Simulation summary

| crystal | case | method | remark | result |
|---|---|---|---|---|
| a-HfO₂ slab with 6.7 surface OH per nm² | reaction O-H* + HfCl4 → O-HfCl3* + HCl at a full inhibitor layer of 1,2-ethanedithiol (bound by ethanedithiol + OH* → C2H5S2* + H2O; 3.3 per nm²), lateral cell area 1.19 nm², under 10 Pa of gas | transition-state theory on ωB97M-V//r2SCAN+rVV10 | not checked against measurements; an unconfirmed saddle; one patch of a glass that a learned potential made; with estimated vibrations | log k (base 10, k in s⁻¹) for the surface reaction from the adsorbed state at 250 °C 2.0 |
| a-SiO₂ slab with 4.1 surface OH per nm² | reaction O-[C5H10F3Si]* + Ru(EtCp)2 → O-Ru(EtCp)* + [C5H10F3Si]EtCp (Ru(EtCp)2 = bis(ethylcyclopentadienyl)ruthenium) at a full inhibitor layer of (dimethylamino)dimethyl(3,3,3-trifluoropropyl)silane (bound by SiMe2(C2H4CF3)(NMe2) + H* → SiC5H10F3* + C2H7N; 2.1 per nm²), lateral cell area 1.45 nm², under 10 Pa of gas | transition-state theory on rev-vdW-DF2//r2SCAN+rVV10 | not checked against measurements; a higher saddle may lie on the way; one patch of a glass that a learned potential made; the slab has a lower form; with estimated vibrations | log k (base 10, k in s⁻¹) for the surface reaction from the adsorbed state at 250 °C -22.0 |
| bare Ru(10-10) | reaction HfCl4 → HfCl3* + Cl* at a full inhibitor layer of (dimethylamino)trimethylsilane (bound by SiMe3(NMe2) → SiC5H14N* + ½ H2; 2.2 per nm²), 0.92 nm² cell, gas at 10 Pa | transition-state theory on rev-vdW-DF2//r2SCAN+rVV10 | not checked against measurements; from a constrained structure, not a true saddle; its electronic state is in doubt; r2SCAN+rVV10's magnetism here may be an artefact; the rate leaves out the wait in a deeper state, so may be far too fast; the top may be a constrained point on the way into the layer; with estimated vibrations | log k (base 10, k in s⁻¹) for the surface reaction from the adsorbed state at 250 °C 8.8 |
| Si(100)-(2×1), with one H on each dimer atom, carrying the product of Mo(cht)(CO)3 → Mo(cht)(CO)2* + CO | reaction Mo(cht)(CO)2* + H2 → Mo(cht)(CO)(H2)* + CO, lateral cell area 1.18 nm², under 10 Pa of gas | transition-state theory on HSE06-D3(BJ)//r2SCAN+rVV10 | not checked against measurements; the saddle may be that of another motion; with estimated vibrations | log k (base 10, k in s⁻¹) for the surface reaction from the adsorbed state at 250 °C -4.9 |
| clean Cu(100) | reaction Ru(tmm)(CO)3 → Ru(tmm)(CO)2* + CO* (Ru(tmm)(CO)3 = tricarbonyl(trimethylenemethane)ruthenium) at a full inhibitor layer of aniline (bound by aniline → C6H6N* + ½ H2; 3.9 per nm²), less one molecule per cell,, lateral cell area 1.01 nm², under 10 Pa of gas | transition-state theory on rev-vdW-DF2//r2SCAN+rVV10 | not checked against measurements; from a constrained structure, not a true saddle; the inhibitors move aside, over an unknown barrier; the top may be a constrained point on the way into the layer; with estimated vibrations | log k (base 10, k in s⁻¹) for the surface reaction from the adsorbed state at 250 °C 5.3; log10 kr (reverse reaction, kr in s⁻¹) at 250 °C 11.4; log10(forward TOF / s⁻¹) at 250 °C, without the back reaction -3.6 |
| AlN(0001), with NH2 on three in four of the top Al atoms and NH3 on the rest, carrying the product of Mo(cht)(CO)3 → Mo(cht)(CO)2* + CO | reaction Mo(cht)(CO)2* + H2 → Mo(cht)(CO)(H2)* + CO, 1.00 nm² cell, gas at 10 Pa | transition-state theory on rev-vdW-DF2//r2SCAN+rVV10 | not checked against measurements; the ligand could probably leave far faster unaided; the polar slab has an unscreened field; with estimated vibrations | log k (base 10, k in s⁻¹) for the surface reaction from the adsorbed state at 250 °C -8.5 |
| clean W(110) | reaction Hf(NMe2)4 → Hf(NMe2)3* + NMe2* (Hf(NMe2)4 = tetrakis(dimethylamido)hafnium) at a full inhibitor layer of chlorotrimethylsilane (bound by SiMe3Cl → SiC3H9* + Cl*; 2.0 per nm²), lateral cell area 1.48 nm², under 10 Pa of gas | transition-state theory on rev-vdW-DF2//r2SCAN+rVV10 | not checked against measurements; from a constrained structure, not a true saddle; the inhibitors move aside, over an unknown barrier; the top may be a constrained point on the way into the layer; with estimated vibrations | log k (base 10, k in s⁻¹) for the surface reaction from the adsorbed state at 250 °C -0.8 |
| amorphous Si₃N₄ with 4.3 × 10¹⁴ F/cm² and 4.3 × 10¹⁴ NH/cm² | reaction Ru(dmbd)(CO)3 → RuC9H10O3* (in which the surface's Si-N bond parts; Ru(dmbd)(CO)3 = tricarbonyl(2,3-dimethylbutadiene)ruthenium), lateral cell area 1.16 nm², under 10 Pa of gas | transition-state theory on ωB97M-V//r2SCAN+rVV10 | r2SCAN+rVV10 missed its lab check on sticking probabilities; its edge-sharing tetrahedra may be unusually reactive; one patch of a glass that a learned potential made; the slab has a lower form; with estimated vibrations | log k (base 10, k in s⁻¹) for the surface reaction from the adsorbed state at 250 °C -10.7 |
| bare NiAl(110) | reaction Ru(tmm)(CO)3 → Ru(tmm)(CO)2* + CO* (Ru(tmm)(CO)3 = tricarbonyl(trimethylenemethane)ruthenium), 0.92 nm² cell, gas at 10 Pa | transition-state theory on rev-vdW-DF2//r2SCAN+rVV10 | this method missed its lab check on sticking probabilities; a higher saddle may lie on the way; a lower path may exist; the adsorbed molecule has a nearly broken bond; with estimated vibrations | log k (base 10, k in s⁻¹) for the surface reaction from the adsorbed state at 250 °C 5.8 |